Simulation summary

Within DFT-PBEsol, the (11-20) surface of Sc4Au3In (space group R-3m) (d_slab = 9.6 Å) is found to have an E_vac − EF of 3.79 eV.

Within WC, the (11-20) surface of MgB (space group R-3m) (d_slab = 9.4 Å) is found to have an E_vac − EF of 4.01 eV.

A (100) slab of LaAuInGa2 (~9 Å slab cut parallel to {100} of the tetragonal parent structure, with Tl occupying the outermost Ga sites) was studied in MS-B86bl, where its E_vac − EF equals 3.92 eV.

The (100) surface of Co3Ga2Ge2 (space group Immm) (d_slab = 7.8 Å) was studied in DFT-PBEsol, where its E_vac − EF equals 4.76 eV.

The (001) surface of LaZr2Sn (space group Cmcm) (d_slab = 6.6 Å) was studied in HISS, where its E_vac − EF equals 3.41 eV.

The (100) surface of MgCu2Zn4 (space group I4/mmm) (d_slab = 9.5 Å) was studied in r2SCAN+D4 (remark: doubtful), where its E_vac − EF equals 4.07 eV.

Within DFT-r2SCAN, a (100) slab of Pd2In3 (ca. 11 Å thick, outermost indium exchanged for tin) is found to have an E_vac − EF of 4.52 eV.

Within DFT-HSE06, the (11-20) surface of BaSc2S3 (space group P-3m1) (d_slab = 7.6 Å) is found to have an E_vac − EF of 2.13 eV.

Within DFT-HSE06, the (001) surface of Mg6Sn5Bi (space group Immm) (d_slab = 14.5 Å) (remark: doubtful: the cells may differ in a second way, such as a distortion that only some of them made, so their differences needn't come from the stated change) is found to have an E_vac − EF of 3.77 eV.

The (010) surface of Cu2GeTe3 (copper germanium telluride) (space group Imm2) (d_slab = 12.6 Å) was studied in DFT-HSE06, where its E_vac − EF equals 4.74 eV.

The (001) surface of PdNi4Cu4 (space group I4/mmm) (d_slab = 5.3 Å) was studied in DFT-PBEsol, where its E_vac − EF equals 4.97 eV.

Within DFT-HSE06, the (11-20) surface of CaCoNi2Ga4 (space group R-3m) (6.0 Å film) is found to have an E_vac − EF of 4.17 eV.